We ran rev-vdW-DF2 on the loss of one Cl atom from adsorbed MoCl4 to the Mo(110) surface, leaving MoCl3* and Cl*, at a zinc precoverage of 14.3 atoms per nm² (slab cell with a surface area of 1.12 nm²) (remark: this method missed its lab check on clean surfaces' barriers) and found that its energy barrier for the surface reaction from the adsorbed initial state is 0.57 eV, its apparent activation barrier, referenced to the gas-phase reactant is -1.53 eV and its transition-state destabilisation relative to the clean surface, both energies referenced to the gas (positive = less stable) is 4.04 eV.
We ran r²SCAN+rVV10//rev-vdW-DF2 on the reaction CH3OH* → CH2OH* + H* on Ru(0001) precovered with 1.3 (EtCp) per nm² (1.59 nm² cell) (remark: the same calculation in rev-vdW-DF2 missed its lab check on clean surfaces' barriers) and found that its energy barrier for the surface reaction from the adsorbed initial state is 0.74 eV and its reverse activation energy relative to the separately adsorbed products is 1.12 eV.
We ran optB88-vdW//rev-vdW-DF2 on CCHCHCO* dissociation into CHCHC* and CO* on Rh(211) (remark: the same calculation in rev-vdW-DF2 missed its lab check) and found that its energy barrier for the surface reaction from the adsorbed initial state is 0.22 eV.